Simulation summary

[r²SCAN+rVV10] KHf4Cu2Si4P2Se2F in I4/mmm, tetragonal: calculated density = 7.22 g/cm^3, energy relative to competing phases = 82 meV atom⁻¹, cohesive energy per atom = 5.41 eV/atom, electronic density of states at the Fermi level N(E_F) = 0.15 per eV per atom
[DFT (r2SCAN)] TlBa2ReO6 in C2/m, monoclinic: calculated density = 7.41 g/cm^3, energy relative to competing phases = -17 meV atom⁻¹, cohesive energy per atom = 5.36 eV/atom
[DFT (r2SCAN)] Pt2Sc2O7 in Fd-3m, cubic: calculated density = 8.20 g/cm^3, energy relative to competing phases = -57 meV atom⁻¹, cohesive energy per atom = 5.72 eV/atom
[r²SCAN+U] SrCaCrF7 in Pnma, orthorhombic: calculated density = 3.64 g/cm^3, energy relative to competing phases = 1 meV atom⁻¹
[DFT (r2SCAN)] ReGe2 in C2/m, monoclinic: calculated density = 11.40 g/cm^3, energy relative to competing phases = 34 meV atom⁻¹, cohesive energy per atom = 5.07 eV/atom, electronic density of states at the Fermi level N(E_F) = 0.38 per eV per atom
[DFT (r2SCAN)] TlRh2O4 in R-3m, rhombohedral, spin-paired calculation: calculated density = 7.51 g/cm^3, cohesive energy per atom = 4.36 eV/atom, electronic density of states at the Fermi level N(E_F) = 0.389 per eV per atom
[r²SCAN+rVV10] In2As3P3 in R3m, rhombohedral: calculated density = 5.27 g/cm^3, energy relative to competing phases = 71 meV atom⁻¹, cohesive energy per atom = 3.25 eV/atom, electronic density of states at the Fermi level N(E_F) = 0.15 per eV per atom
[DFT (r2SCAN)] Cs2HfO3 in Cmcm, orthorhombic: calculated density = 6.33 g/cm^3, energy relative to competing phases = -71 meV atom⁻¹, cohesive energy per atom = 5.40 eV/atom
[DFT (LDA)] Sc12V8C19 in R-3m: calculated density = 4.63 g/cm^3, energy relative to competing phases = 21 meV atom⁻¹, electronic density of states at the Fermi level N(E_F) = 0.31 per eV per atom
[DFT (r2SCAN)] CsScTa2S6 in P63/mcm: calculated density = 4.37 g/cm^3, energy relative to competing phases = 77 meV atom⁻¹, cohesive energy per atom = 5.35 eV/atom, electronic density of states at the Fermi level N(E_F) = 0.49 per eV per atom
[r²SCAN+rVV10] RbHfReN4 in R-3m: calculated density = 5.80 g/cm^3, cohesive energy per atom = 5.73 eV/atom
[DFT (r2SCAN)] ScHf13As14 in P63, hexagonal: calculated density = 10.22 g/cm^3, energy relative to competing phases = -2 meV atom⁻¹, cohesive energy per atom = 5.72 eV/atom, electronic density of states at the Fermi level N(E_F) = 0.27 per eV per atom
[DFT (r2SCAN)] KY2Th6Al14Te2 in R-3m, rhombohedral: calculated density = 5.90 g/cm^3, energy relative to competing phases = 39 meV atom⁻¹, cohesive energy per atom = 4.64 eV/atom, electronic density of states at the Fermi level N(E_F) = 0.34 per eV per atom
[DFT (PBEsol)] Sc4Hf4SnC6 in P2/m: calculated density = 7.73 g/cm^3, energy relative to competing phases = 81 meV atom⁻¹, electronic density of states at the Fermi level N(E_F) = 0.24 per eV per atom
[r²SCAN+D4] claudetite (arsenious oxide) in P21/c, monoclinic: calculated density = 4.23 g/cm^3, energy relative to competing phases = -124 meV atom⁻¹ [experimental value: density 4020 kg/m³ (monoclinic (claudetite II))]
[DFT (r2SCAN)] CaYAlO4 in I4mm: calculated density = 4.67 g/cm^3, energy relative to competing phases = 16 meV atom⁻¹, cohesive energy per atom = 6.52 eV/atom